With DFT (PBEsol), we obtain for Zr2AgZn6 in P6/mmm a bulk modulus of 108 GPa.
Calculations on ordered HfTe$_{0.5}$Se$_{0.5}$S$_4$ in P$\bar{1}$ with HSE06+D3(BJ) yield a calculated band gap of 0.92 eV.
With DFT (PBEsol), we obtain for ordered Hg$_{0.8}$Cd$_{0.2}$S in R3m an energy of formation of -0.29 eV/atom.
With PET-OMAD-S (machine-learned potential), we obtain for MgScCu$_2$ in P6$_3$/mmc (remark: without LO-TO splitting) a top optical phonon of 303 cm-1.
With DFT (PBEsol), we obtain for InHOSe in P2$_1$/m a volume of 16.8 Å³/atom.
Calculations on TiRuIrAl in F$\bar{4}$3m with DFT-LDA yield a shear modulus (Hill average) of 144.5 GPa, a Young's modulus (Hill average) of 365.8 GPa, an elastic constant C11 of 459.6 GPa, an elastic constant C12 of 160.8 GPa, an elastic constant C44 of 141.3 GPa and a Poisson's ratio (Hill average) of 0.266.
With r2SCAN meta-GGA, we obtain for 15R-ZnS in R3m (+1.6% biaxial strain in the (0001) plane) an energy relative to the unstrained cell of 4.882 meV/atom and a mean in-plane stress, positive in tension of 2.443 GPa.
Calculations on ordered LaCuGe$_{0.5}$Sn$_{0.5}$ in P3m1 (fixed Y$_2$Cu$_2$GeSn cell) with DFT-LDA yield a density of states within about 0.2 eV of the Fermi level of 0.165 states/eV per atom.